With rev-vdW-DF2, we obtain for hexagonal MoTaS2Te2 (P-6m2) (under uniaxial strain of -1.6% in the [0001] direction) an atomic volume of 21.3 Å³/atom.
With PBE, we obtain for monoclinic LuYF6 (P2/m) an atomic volume of 14.7 Å³/atom.